When Hf2CaBa3S8 (P-3m1) is calculated with GW (G0W0@HSE06), the theoretical minimum direct band gap is 3.999 eV.
When Ga5FeLa (P4/mmm) (keeping the UFeGa5 lattice) is calculated with DFT (r2SCAN), the theoretical energy gap is 0.00 eV.
When CoCa3O (Pm-3m) (↑↑ spin arrangement) is calculated with hybrid DFT (HSE06), the magnetic moment is 0.22 Bohr magnetons per atom.
When GeSnO3 (Pm-3m) is calculated with TM, the theoretical minimum direct band gap is 2.419 eV.
We ran B1WC on CaY2ZrO6 (R3) (+6.75% shear strain between [0001] and [11-20]) and found that its theoretical minimum direct band gap is 6.134 eV.
We ran DFT (r2SCAN) on Sn2CdPbSe4 (I4/mmm) and found that its enthalpy of formation is -0.52 eV/atom.
We ran DFT (PBEsol) on delafossite InAgO2 (R-3m) (+2.25% shear strain between [1-100] and [11-20]) and found that its strain energy is 1.197 meV/atom and its shear stress σ_s is 1.104 GPa.
We ran DFT (PBEsol) on GaBa2O3Br (P4/nmm) and found that its ε(0) is 16.6.
We ran Stillinger-Weber (force field) on ordered Zn0.5Hg0.5Se (P-4m2) and found that its bulk modulus B_0 is 58 GPa.
When C6H11NO5 (P1) (at p = 1 GPa) is calculated with rVV10, the theoretical energy gap is 4.61 eV.
When MoWNb2O8 (Cmmm) is calculated with r²SCAN+D3(BJ), the enthalpy of formation is -2.40 eV/atom.
We ran DFT (PBEsol) on SnGeSi4 (P-3m1) and found that its electronic density of states near the Fermi level (within about 0.4 eV) is 0.142 states/eV per atom.